{"formula": "ScGeTe4", "sg": "Cmc21", "xc": "Boltzmann equation in r²SCAN+rVV10", "remark": "without scattering by electrons; metallic, and in good metals electrons carry most of the heat; the lattice part leaves out scattering by electrons, so may be too high", "κ_ph anisotropy ratio (max/min, 300 K, r2SCAN-BTE)": 6.14, "lowest directional κ_L at 300 K (r2SCAN+vdW) [W/(m·K)]": 0.612, "directionally averaged lattice thermal conductivity κ_L at 300 K from the r2SCAN phonon BTE [W/(m·K)]": 1.85}
{"formula": "AuY5Te4", "sg": "I4/m", "xc": "Boltzmann equation in r²SCAN+rVV10", "remark": "without scattering by electrons; metallic, and in good metals electrons carry most of the heat; the lattice part leaves out scattering by electrons, so may be too high", "κ_ph anisotropy ratio (max/min, 300 K, r2SCAN-BTE)": 1.74, "worst-direction phonon thermal conductivity k_ph at 300 K (Boltzmann transport, r2SCAN) [W/(m·K)]": 7.86, "direction-averaged lattice thermal conductivity κ_L at 300 K from dispersion-corrected r2SCAN [W/(m·K)]": 9.8}
{"formula": "ZnYb2Se4", "sg": "Fd-3m", "xc": "Boltzmann equation in r²SCAN", "remark": "without scattering by electrons or spins", "κ_ph anisotropy ratio (max/min, 300 K, r2SCAN-BTE)": 1.00, "lattice thermal conductivity along the least conductive direction at 300 K (r2SCAN) [W/(m·K)]": 4.47, "directionally averaged lattice thermal conductivity κ_L at 300 K from the r2SCAN phonon BTE [W/(m·K)]": 4.47}
{"formula": "AlFeO3", "sg": "R-3", "xc": "Boltzmann equation in r²SCAN", "remark": "without scattering by spins", "κ_ph anisotropy ratio (max/min, 300 K, r2SCAN-BTE)": 1.02, "worst-direction phonon thermal conductivity k_ph at 300 K (Boltzmann transport, r2SCAN) [W/(m·K)]": 14.29, "κ_l,avg at T = 300 K (r²SCAN) [W/(m·K)]": 14.47}
{"formula": "GaCd2AgO4", "sg": "I-42m", "xc": "Boltzmann equation in r²SCAN", "remark": "without scattering by electrons", "κ_ph anisotropy ratio (max/min, 300 K, r2SCAN-BTE)": 1.16, "worst-direction phonon thermal conductivity k_ph at 300 K (Boltzmann transport, r2SCAN) [W/(m·K)]": 1.07, "κ_l,avg at T = 300 K (r²SCAN) [W/(m·K)]": 1.19}
{"formula": "Sn2ZnBeSb4", "sg": "I-4", "xc": "Boltzmann equation in r²SCAN", "κ_ph anisotropy ratio (max/min, 300 K, r2SCAN-BTE)": 1.11, "worst-direction phonon thermal conductivity k_ph at 300 K (Boltzmann transport, r2SCAN) [W/(m·K)]": 13.29, "mean phonon Γ/ω (r2SCAN, 300 K) [%]": 0.6, "directionally averaged lattice thermal conductivity κ_L at 300 K from the r2SCAN phonon BTE [W/(m·K)]": 14.25}
{"formula": "W4SrO12", "sg": "Im-3m", "xc": "Boltzmann equation in r²SCAN+rVV10", "remark": "without scattering by electrons; metallic, and in good metals electrons carry most of the heat; the lattice part leaves out scattering by electrons, so may be too high", "κ_ph anisotropy ratio (max/min, 300 K, r2SCAN-BTE)": 1.00, "worst-direction phonon thermal conductivity k_ph at 300 K (Boltzmann transport, r2SCAN) [W/(m·K)]": 19.25, "directionally averaged lattice thermal conductivity κ_L at 300 K from the r2SCAN phonon BTE [W/(m·K)]": 19.25, "r²SCAN+rVV10 κ_l,avg at T = 300 K and grain size d = 20 nm [W/(m·K)]": 9.03}
{"formula": "Ga2Sc2Y2O", "sg": "I4/mmm", "xc": "Boltzmann equation in r²SCAN", "remark": "without scattering by electrons; metallic, and in good metals electrons carry most of the heat; the lattice part leaves out scattering by electrons, so may be too high", "κ_ph anisotropy ratio (max/min, 300 K, r2SCAN-BTE)": 2.76, "worst-direction phonon thermal conductivity k_ph at 300 K (Boltzmann transport, r2SCAN) [W/(m·K)]": 3.91, "κ_l,avg at T = 300 K (r²SCAN) [W/(m·K)]": 8.5}
{"formula": "Ir2Ra3O9", "sg": "R-3c", "xc": "Boltzmann equation in r²SCAN", "remark": "without scattering by spins", "κ_ph anisotropy ratio (max/min, 300 K, r2SCAN-BTE)": 1.23, "worst-direction phonon thermal conductivity k_ph at 300 K (Boltzmann transport, r2SCAN) [W/(m·K)]": 1.48, "κ_l,avg at T = 300 K (r²SCAN) [W/(m·K)]": 1.71}
{"formula": "BiGa8As7", "sg": "F-43m", "xc": "Boltzmann equation in r²SCAN", "κ_ph anisotropy ratio (max/min, 300 K, r2SCAN-BTE)": 1.00, "worst-direction phonon thermal conductivity k_ph at 300 K (Boltzmann transport, r2SCAN) [W/(m·K)]": 18.62, "r2SCAN Boltzmann-equation mean phonon linewidth relative to frequency at 300 K [%]": 0.52, "κ_l,avg at T = 300 K (r²SCAN) [W/(m·K)]": 18.6}
{"formula": "Ni2FeSbO6", "sg": "R3", "xc": "Boltzmann equation in r²SCAN", "remark": "without scattering by spins", "κ_ph anisotropy ratio (max/min, 300 K, r2SCAN-BTE)": 1.02, "lattice thermal conductivity along the least conductive direction at 300 K (r2SCAN) [W/(m·K)]": 12.38, "directionally averaged lattice thermal conductivity κ_L at 300 K from the r2SCAN phonon BTE [W/(m·K)]": 12.53}
{"formula": "Al2SbAs", "sg": "I-42d", "xc": "Boltzmann equation in r²SCAN+rVV10", "κ_ph anisotropy ratio (max/min, 300 K, r2SCAN-BTE)": 1.08, "worst-direction phonon thermal conductivity k_ph at 300 K (Boltzmann transport, r2SCAN) [W/(m·K)]": 39.38, "mean relative phonon linewidth at 300 K (dispersion-corrected r2SCAN) [%]": 0.2, "directionally averaged lattice thermal conductivity κ_L at 300 K from the r2SCAN phonon BTE [W/(m·K)]": 41.46}
{"formula": "Sn2Sc2Sr2O", "sg": "I4/mmm", "xc": "Boltzmann equation in r²SCAN", "remark": "without scattering by electrons; metallic, and in good metals electrons carry most of the heat; the lattice part leaves out scattering by electrons, so may be too high", "κ_ph anisotropy ratio (max/min, 300 K, r2SCAN-BTE)": 3.24, "worst-direction phonon thermal conductivity k_ph at 300 K (Boltzmann transport, r2SCAN) [W/(m·K)]": 1.87, "κ_l,avg at T = 300 K (r²SCAN) [W/(m·K)]": 4.6}
{"formula": "CuSi2P3", "sg": "Cc", "xc": "Boltzmann equation in r²SCAN", "κ_ph anisotropy ratio (max/min, 300 K, r2SCAN-BTE)": 1.17, "worst-direction phonon thermal conductivity k_ph at 300 K (Boltzmann transport, r2SCAN) [W/(m·K)]": 22.62, "mean phonon Γ/ω (r2SCAN, 300 K) [%]": 0.6, "directionally averaged lattice thermal conductivity κ_L at 300 K from the r2SCAN phonon BTE [W/(m·K)]": 24.54}
{"formula": "HgCuAgGeSe4", "sg": "I-4", "xc": "Boltzmann equation in r²SCAN+rVV10", "remark": "without scattering by electrons", "κ_ph anisotropy ratio (max/min, 300 K, r2SCAN-BTE)": 1.24, "worst-direction phonon thermal conductivity k_ph at 300 K (Boltzmann transport, r2SCAN) [W/(m·K)]": 0.51, "direction-averaged lattice thermal conductivity κ_L at 300 K from dispersion-corrected r2SCAN [W/(m·K)]": 0.60}
{"formula": "InAsSe", "sg": "Pnma", "xc": "Boltzmann equation in r²SCAN+rVV10", "κ_ph anisotropy ratio (max/min, 300 K, r2SCAN-BTE)": 11.78, "worst-direction phonon thermal conductivity k_ph at 300 K (Boltzmann transport, r2SCAN) [W/(m·K)]": 0.93, "mean relative phonon linewidth at 300 K (dispersion-corrected r2SCAN) [%]": 1.4, "directionally averaged lattice thermal conductivity κ_L at 300 K from the r2SCAN phonon BTE [W/(m·K)]": 5.35}
{"formula": "CuGePS", "sg": "R3m", "xc": "Boltzmann equation in r²SCAN", "remark": "without scattering by electrons", "κ_ph anisotropy ratio (max/min, 300 K, r2SCAN-BTE)": 1.14, "worst-direction phonon thermal conductivity k_ph at 300 K (Boltzmann transport, r2SCAN) [W/(m·K)]": 17.11, "κ_l,avg at T = 300 K (r²SCAN) [W/(m·K)]": 18.7}
{"formula": "Na2MnCl4", "sg": "Pbam", "xc": "Boltzmann equation in r²SCAN", "remark": "without scattering by spins", "κ_ph anisotropy ratio (max/min, 300 K, r2SCAN-BTE)": 1.65, "worst-direction phonon thermal conductivity k_ph at 300 K (Boltzmann transport, r2SCAN) [W/(m·K)]": 0.90, "κ_l,avg at T = 300 K (r²SCAN) [W/(m·K)]": 1.1}
{"formula": "chalcopyrite InLiTe2", "xc": "Boltzmann equation in r²SCAN+rVV10", "κ_ph anisotropy ratio (max/min, 300 K, r2SCAN-BTE)": 1.32, "worst-direction phonon thermal conductivity k_ph at 300 K (Boltzmann transport, r2SCAN) [W/(m·K)]": 3.96, "mean relative phonon linewidth at 300 K (dispersion-corrected r2SCAN) [%]": 1.3, "directionally averaged lattice thermal conductivity κ_L at 300 K from the r2SCAN phonon BTE [W/(m·K)]": 4.39}
{"formula": "InZnSbSe", "sg": "R3m", "xc": "Boltzmann equation in r²SCAN+rVV10", "remark": "without scattering by electrons", "κ_ph anisotropy ratio (max/min, 300 K, r2SCAN-BTE)": 1.00, "worst-direction phonon thermal conductivity k_ph at 300 K (Boltzmann transport, r2SCAN) [W/(m·K)]": 3.77, "directionally averaged lattice thermal conductivity κ_L at 300 K from the r2SCAN phonon BTE [W/(m·K)]": 3.78}
{"formula": "FeSm2LiO6", "sg": "P21/c", "xc": "Boltzmann equation in r²SCAN", "remark": "without scattering by spins", "κ_ph anisotropy ratio (max/min, 300 K, r2SCAN-BTE)": 1.68, "worst-direction phonon thermal conductivity k_ph at 300 K (Boltzmann transport, r2SCAN) [W/(m·K)]": 3.41, "κ_l,avg at T = 300 K (r²SCAN) [W/(m·K)]": 4.57}
{"formula": "Mg3Se2S", "sg": "Cc", "xc": "Boltzmann equation in r²SCAN", "κ_ph anisotropy ratio (max/min, 300 K, r2SCAN-BTE)": 1.22, "lattice thermal conductivity along the least conductive direction at 300 K (r2SCAN) [W/(m·K)]": 11.59, "r2SCAN Boltzmann-equation mean phonon linewidth relative to frequency at 300 K [%]": 0.75, "directionally averaged lattice thermal conductivity κ_L at 300 K from the r2SCAN phonon BTE [W/(m·K)]": 12.84}
{"formula": "InZn2AgPo4", "sg": "I-42m", "xc": "Boltzmann equation in r²SCAN", "remark": "without scattering by electrons", "κ_ph anisotropy ratio (max/min, 300 K, r2SCAN-BTE)": 1.17, "worst-direction phonon thermal conductivity k_ph at 300 K (Boltzmann transport, r2SCAN) [W/(m·K)]": 1.76, "κ_l,avg at T = 300 K (r²SCAN) [W/(m·K)]": 1.96}
{"formula": "CaLaFeTaO6", "sg": "Pc", "xc": "Boltzmann equation in r²SCAN", "remark": "without scattering by spins", "κ_ph anisotropy ratio (max/min, 300 K, r2SCAN-BTE)": 1.38, "worst-direction phonon thermal conductivity k_ph at 300 K (Boltzmann transport, r2SCAN) [W/(m·K)]": 2.35, "κ_l,avg at T = 300 K (r²SCAN) [W/(m·K)]": 2.78}
{"formula": "SnHgAg2Te4", "sg": "I-42m", "xc": "Boltzmann equation in r²SCAN+rVV10", "remark": "without scattering by electrons", "κ_ph anisotropy ratio (max/min, 300 K, r2SCAN-BTE)": 1.04, "worst-direction phonon thermal conductivity k_ph at 300 K (Boltzmann transport, r2SCAN) [W/(m·K)]": 0.67, "direction-averaged lattice thermal conductivity κ_L at 300 K from dispersion-corrected r2SCAN [W/(m·K)]": 0.70}
{"formula": "Ho2C2Te", "sg": "C2/c", "xc": "Boltzmann equation in r²SCAN", "remark": "without scattering by electrons; metallic, and in good metals electrons carry most of the heat; the lattice part leaves out scattering by electrons, so may be too high", "κ_ph anisotropy ratio (max/min, 300 K, r2SCAN-BTE)": 1.52, "worst-direction phonon thermal conductivity k_ph at 300 K (Boltzmann transport, r2SCAN) [W/(m·K)]": 1.79, "κ_l,avg at T = 300 K (r²SCAN) [W/(m·K)]": 2.19}
{"formula": "AlCoFeTi", "sg": "F-43m", "xc": "Boltzmann equation in r²SCAN", "κ_ph anisotropy ratio (max/min, 300 K, r2SCAN-BTE)": 1.00, "worst-direction phonon thermal conductivity k_ph at 300 K (Boltzmann transport, r2SCAN) [W/(m·K)]": 71.99, "mean phonon Γ/ω (r2SCAN, 300 K) [%]": 0.2, "directionally averaged lattice thermal conductivity κ_L at 300 K from the r2SCAN phonon BTE [W/(m·K)]": 71.99}
{"formula": "ZnMg2S3", "sg": "Cc", "xc": "Boltzmann equation in r²SCAN", "κ_ph anisotropy ratio (max/min, 300 K, r2SCAN-BTE)": 1.20, "lattice thermal conductivity along the least conductive direction at 300 K (r2SCAN) [W/(m·K)]": 11.6, "r2SCAN Boltzmann-equation mean phonon linewidth relative to frequency at 300 K [%]": 0.87, "directionally averaged lattice thermal conductivity κ_L at 300 K from the r2SCAN phonon BTE [W/(m·K)]": 12.82}
{"formula": "InZnAsSe", "sg": "R3m", "xc": "Boltzmann equation in r²SCAN", "κ_ph anisotropy ratio (max/min, 300 K, r2SCAN-BTE)": 1.03, "worst-direction phonon thermal conductivity k_ph at 300 K (Boltzmann transport, r2SCAN) [W/(m·K)]": 8.98, "mean phonon Γ/ω (r2SCAN, 300 K) [%]": 1.6, "directionally averaged lattice thermal conductivity κ_L at 300 K from the r2SCAN phonon BTE [W/(m·K)]": 9.07}
{"formula": "Bi4Ga4CdS", "sg": "R3m", "xc": "Boltzmann equation in r²SCAN+rVV10", "remark": "without scattering by electrons; metallic, and in good metals electrons carry most of the heat; the lattice part leaves out scattering by electrons, so may be too high", "κ_ph anisotropy ratio (max/min, 300 K, r2SCAN-BTE)": 1.43, "worst-direction phonon thermal conductivity k_ph at 300 K (Boltzmann transport, r2SCAN) [W/(m·K)]": 5.68, "directionally averaged lattice thermal conductivity κ_L at 300 K from the r2SCAN phonon BTE [W/(m·K)]": 7.30}
{"formula": "NpSm6O12", "sg": "R-3", "xc": "Boltzmann equation in r²SCAN", "remark": "without scattering by spins", "κ_ph anisotropy ratio (max/min, 300 K, r2SCAN-BTE)": 1.24, "worst-direction phonon thermal conductivity k_ph at 300 K (Boltzmann transport, r2SCAN) [W/(m·K)]": 4.48, "directionally averaged lattice thermal conductivity κ_L at 300 K from the r2SCAN phonon BTE [W/(m·K)]": 4.84, "isotropically averaged lattice contribution to the thermal conductivity for a crystallite size of 50 nm at 300 K (DFT, r2SCAN) [W/(m·K)]": 2.6}
{"formula": "W5N6", "sg": "P63/mcm", "xc": "Boltzmann equation in r²SCAN", "remark": "without scattering by electrons; metallic, and in good metals electrons carry most of the heat; the lattice part leaves out scattering by electrons, so may be too high", "κ_ph anisotropy ratio (max/min, 300 K, r2SCAN-BTE)": 1.32, "worst-direction phonon thermal conductivity k_ph at 300 K (Boltzmann transport, r2SCAN) [W/(m·K)]": 44.73, "directionally averaged lattice thermal conductivity κ_L at 300 K from the r2SCAN phonon BTE [W/(m·K)]": 54.40, "isotropically averaged lattice contribution to the thermal conductivity for a crystallite size of 20 nm at 300 K (DFT, r2SCAN) [W/(m·K)]": 9.88}